{"compound": "cubic V", "space_group": "Im-3m", "method": "HSE", "electronic density of states near the Fermi level (within about 0.4 eV) [states/eV per atom]": 1.280}
{"compound": "pyrite-type CdSe2", "system": "neutral Se antisite on the Cd site (SeCd), periodic cell with 24 atoms", "method": "r²SCAN", "average displacement of first-nearest-neighbor atoms away from the defect site [Å]": 0.003, "maximum atomic displacement in the host lattice [Å]": 0.027}
{"compound": "orthorhombic RbNbS3", "space_group": "Cmc21", "method": "GGA-PBEsol", "frequency of the lowest Γ-point optical mode (negative values denote imaginary frequencies) [cm⁻¹]": -55.77}
{"compound": "monoclinic Ba2SrReO6", "space_group": "C2/m", "method": "GGA-PBEsol", "electronic density of states near the Fermi level (within about 0.2 eV) [states/eV per atom]": 0.520}
{"compound": "hexagonal Ti4GeC2Bi", "space_group": "P-6m2", "system": "neutral Bi antisite on the Ti site (BiTi) (site 2 of 2), periodic cell with 32 atoms", "method": "r²SCAN", "electronic density of states near the Fermi level (within about 0.4 eV) [states/eV per atom]": 0.569}
{"compound": "rhombohedral AuCuSn2", "space_group": "R-3", "method": "GGA-PBEsol", "frequency of the lowest Γ-point optical mode (negative values denote imaginary frequencies) [cm⁻¹]": 48.29}
{"compound": "monoclinic HfSeTe", "space_group": "C2/m", "system": "neutral H interstitial (H_{i}), supercell size: 36 atoms, reference: pure elements", "method": "optB88-vdW", "remark": "doubtful: it includes the strain energy of another functional's geometry", "defect formation energy [eV]": 1.1}
{"compound": "trigonal Pt4SSe2Te5", "space_group": "P3m1", "method": "HSE12s", "electronic density of states near the Fermi level (within about 0.4 eV) [states/eV per atom]": 0.273}